Simulation summary

Compound & Space group & System & Theory & Remark & Result \\
\hline
HfTaIr6 & Fm-3m & - & RPA@r²SCAN & - & alloy formation enthalpy from the Pm-3m parent compounds TaIr3 and HfIr3 -24.50 meV per atom \\
Ca3RuO6 & R-3 & sulfur incorporated on the oxygen sublattice (SO) (site 2 of 2), on 1 of 24 sublattice sites & r²SCAN & - & net magnetic moment of the simulation cell (spin only) 8 Bohr magnetons; maximum spin magnetic moment on a single atom 1.446 Bohr magnetons \\
Ga6PAs5 & P-4m2 & neutral antisite phosphorus on the arsenic sublattice (PAs) (site 2 of 3), 24-atom host supercell, chemical potentials taken from the elemental phases & r²SCAN & - & formation energy E_f -0.09 eV \\
PdAu6In2 & C2/m & (100) surface, 8.9 Å film & TM & doubtful: it includes the strain energy of another functional's geometry & surface energy σ 1.27 J/m^2 \\
Cs2PdH2 & Pnnm & neutral palladium vacancy (VPd), 30-atom host supercell, chemical potentials taken from the elemental phases & LDA & doubtful: it includes the strain energy of another functional's geometry & formation energy E_f 1.01 eV \\
Be2Zn3Se5 & R3m & (11-20) surface, 7.7 Å film & PBEsol & - & ionization potential (IP) 5.82 eV \\
AgCu9 & P4/mmm & (101) facet, thickness t = 10.2 Å & HSEsol & - & DOS within ~0.2 eV of E_F 0.241 states/eV per atom \\
In2GaAl3As6 & P3m1 & neutral aluminum vacancy (VAl) (site 1 of 3), 36-atom host supercell & DD-RSH-CAM & - & calculated largest E_g near the Fermi energy 0.347 eV; calculated occupied-unoccupied gap 0.000 eV; maximum spin magnetic moment on a single atom 0.076 Bohr magnetons \\
Hf4NbC4 & I4/m & - & r²SCAN+D3(BJ)-ATM & - & DOS within ~0.4 eV of E_F 0.377 states/eV per atom \\
Y2FeGa6 & Fm-3m & (111) surface, 4.9 Å film & r²SCAN & doubtful & spin polarization near E_F 39.95 % \\
Ti4Cu3 & P6/mmm & - & r²SCAN & - & cell volume per atom 14.4 Å3/atom \\
Sr6SnGeO2 & Imm2 & - & PBEsol & - & cell volume per atom 25.9 Å3/atom \\